{"compound": "trigonal C2 Ta1 W1", "space_group": "#156", "method": "DFT-PBEsol", "DOS within ~0.2 eV of E_F [states/eV per atom]": 0.605, "Fermi velocity averaged over the Fermi surface [10⁵ m/s]": 3.705, "unscreened plasma energy averaged over polarisation directions [eV]": 4.489, "free-carrier plasma energy in the ab plane [eV]": 3.418, "Drude ħω_p (c-axis component) [eV]": 6.090, "mean ρ_0 × λ over crystal directions [10⁻¹⁶ Ω m²]": 11.04}
{"compound": "hexagonal Au1 Ge1 Lu1", "space_group": "#186", "system": "(0001) biaxial strain, ε_∥ = +4.5%, ε_⊥ = 0", "method": "DFT-PBEsol", "DOS within ~0.2 eV of E_F [states/eV per atom]": 0.169, "unscreened plasma energy averaged over polarisation directions [eV]": 1.768, "free-carrier plasma energy in the ab plane [eV]": 1.957, "Drude ħω_p (c-axis component) [eV]": 1.310, "mean ρ_0 × λ over crystal directions [10⁻¹⁶ Ω m²]": 77.15, "basal-plane ρλ [10⁻¹⁶ Ω m²]": 65.37}